Calculated properties

According to r²SCAN+rVV10, the (101̄2) surface of BaMg₅Bi₄ (P3̄m1, No. 164) (top layer Mg, then Mg and Bi, from the bulk band edges) has a valence band maximum below the vacuum level of 3.73 eV.

At the hybrid DFT (HSE06) level, the (112̄0) surface of ZnHf(SO₄)₃ (R3c, No. 161) (top layer 4 O, then S and S, from the bulk band edges) shows a valence band maximum below the vacuum level of 10.83 eV.

According to DFT (r2SCAN), the (101̄7) surface of Ba₆SnNb₄O₁₈ (R3̄m, No. 166) (top layer BaO, then O, BaO, BaO and Ba, from the bulk band edges) has a valence band maximum below the vacuum level of 4.59 eV.

According to r²SCAN+rVV10, the (001) surface of Cs₃HgBr₅ (Pnma, No. 62) (top layer Br, then Br and 2 Cs, from the bulk band edges) has a valence band maximum below the vacuum level of 6.73 eV.

According to DFT (r2SCAN), the (001) surface of Sr₂Cu(AsO₄)₂ (C2/m, No. 12) (top layer O, then O and Sr, from the bulk band edges) has a valence band maximum below the vacuum level of 6.36 eV.

At the hybrid DFT (HSE06) level, the (110) surface of HgCd₂S₃ (Cmc2₁, No. 36) (top layer HgCdS₂, then Cd₂S₂, from the bulk band edges) shows a valence band maximum below the vacuum level of 6.38 eV.

According to DFT (r2SCAN), the (101) surface of LaMnN₂ (Pmmn, No. 59) (top layer La, then MnN, from the bulk band edges) (remark: The ionisation energy lies outside the usual range, so it may be wrong) has a valence band maximum below the vacuum level of 1.78 eV.

At the DFT (r2SCAN) level, the (100) surface of Ba₇Fe(BO₃)₆ (P1̄, No. 2) (top layer Ba, then 2 O, from the bulk band edges) shows a valence band maximum below the vacuum level of 3.86 eV.

According to hybrid DFT (HSE06), the (001) surface of Ge(TeO3)2 (P21/c) (ending in half a plane of O over half a plane of Ge, half a plane of O and O, from the bulk band edges) has a valence band maximum below the vacuum level of 8.55 eV.

At the r²SCAN+U level, the (310) surface of Mg₃NiO₄ (Pm3̄m, No. 221) (top layer Mg₂O₂, then MgNiO₂, from the bulk band edges) shows a valence band maximum below the vacuum level of 5.25 eV.

According to DFT (r2SCAN), the (001) surface of perovskite SrBiO₃ (top layer 2 O, then 2 Bi, from the bulk band edges) has a valence band maximum below the vacuum level of 4.89 eV.

At the hybrid DFT (HSE06) level, the (110) surface of BaVAs₂O₈ (P2₁/c, No. 14) (top layer Ba, then O, from the bulk band edges) shows a valence band maximum below the vacuum level of 6.83 eV.

According to DFT (r2SCAN), the (001) surface of Cu₂CdSiTe₂S₂ (C2, No. 5) (top layer a half-occupied layer of Cd, then Te, from the bulk band edges) has a valence band maximum below the vacuum level of 4.70 eV.

At the r²SCAN+rVV10 level, the (100) surface of rocksalt lead selenide (Fm3̄m, No. 225) (top layer PbSe, then PbSe, from the bulk band edges) shows a valence band maximum below the vacuum level of 4.41 eV.

According to hybrid DFT (HSE06), the (210) surface of cubic strontium zirconate (top layer ZrO₂, then SrO, from the bulk band edges) has a valence band maximum below the vacuum level of 6.07 eV.

At the hybrid DFT (HSE06) level, the (001) surface of NaAgF₄ (I4/mcm, No. 140) (top layer a half-occupied layer of Na, then 2 F, from the bulk band edges) shows a valence band maximum below the vacuum level of 7.86 eV.

According to r²SCAN+rVV10, the (012) surface of C₉H₁₀AgNO₂ (P2₁, No. 4) (top layer H (out of CNH₃), then CH₂ (out of Ag₂C₃H₂), a half-occupied layer of C, 2 C, CH₃ (out of CH₄), CH, 2 H (out of CH₂), O, 2 H, CNH₂ (out of CNH₃) and CH, from the bulk band edges) has a valence band maximum below the vacuum level of 5.42 eV.

At the DFT (r2SCAN) level, the (100) surface of Ti₃O₃N₂ (Cmcm, No. 63) (top layer Ti₃O₃N₂, then Ti₃O₃N₂, from the bulk band edges) shows a valence band maximum below the vacuum level of 5.94 eV.

At the DFT (r2SCAN) level, the (112) surface of scheelite-type lutetium orthovanadate (I4₁/a, No. 88) (top layer O, then 2 O, from the bulk band edges) shows a valence band maximum below the vacuum level of 7.74 eV.

At the hybrid DFT (HSE06) level, the (100) surface of orthorhombic lanthanum disulfide (top layer S, then LaS, from the bulk band edges) shows a valence band maximum below the vacuum level of 5.65 eV.

According to hybrid DFT (HSE06), the (112̄0) surface of CuPt-ordered In₀.₅Ga₀.₅As (top layer InGaAs₂, then InGaAs₂, from the bulk band edges) has a valence band maximum below the vacuum level of 5.09 eV.

At the hybrid DFT (HSE06) level, the (001) surface of Mg14CdZnO16 (Pmmm) (ending in Mg2CdZnO4 over Mg4O4, from the bulk band edges) shows a valence band maximum below the vacuum level of 4.44 eV.

At the hybrid DFT (HSE06) level, the (201̄) surface of La₃ONSe₂ (C2/m, No. 12) (top layer O, then La, from the bulk band edges) shows a valence band maximum below the vacuum level of 4.89 eV.

At the hybrid DFT (HSE06) level, the (101̄0) surface of Ba₃Hf₂TiO₉ (P3̄m1, No. 164) (top layer a half-occupied layer of O, then BaHfO, 2 O and BaHfO, from the bulk band edges) shows a valence band maximum below the vacuum level of 7.18 eV.

At the hybrid DFT (HSE06) level, the (112̄0) surface of double perovskite La₂MgGeO₆ (top layer O, then O and O, from the bulk band edges) shows a valence band maximum below the vacuum level of 7.38 eV.

According to hybrid DFT (HSE06), the (101) surface of La₇GdO₁₂ (I2₁2₁2₁, No. 24) (top layer La, then LaGdO₆, from the bulk band edges) has a valence band maximum below the vacuum level of 5.14 eV.

According to hybrid DFT (HSE06), the (101) surface of stannite copper cadmium germanium selenide (top layer a half-occupied layer of Cd, then Se, from the bulk band edges) has a valence band maximum below the vacuum level of 5.39 eV.

At the hybrid DFT (HSE06) level, the (011) surface of LaP7 (P21/c) (ending in half a plane of P over 2 P and LaP2, from the bulk band edges) shows a valence band maximum below the vacuum level of 5.70 eV.

According to hybrid DFT (HSE06), the (001) surface of lithium dysprosium tetraphosphate (C2/c, No. 15) (top layer O, then 2 O, from the bulk band edges) (remark: 4f levels left out) has a valence band maximum below the vacuum level of 9.11 eV.

According to DFT (r2SCAN), the (20-3) surface of PtSi3P2 (P1) (ending in PtSi2P over SiP, from the bulk band edges) has a valence band maximum below the vacuum level of 5.18 eV.

According to DFT (r2SCAN), the (001) surface of barium digermanide (Pnma, No. 62) (top layer Ba, then 2 Ge, from the bulk band edges) has a valence band maximum below the vacuum level of 2.95 eV.

According to r²SCAN+rVV10, the (001) surface of Bi3SbSe3 (P21/m) (ending in SbSe over 2 Bi, from the bulk band edges) has a valence band maximum below the vacuum level of 4.88 eV.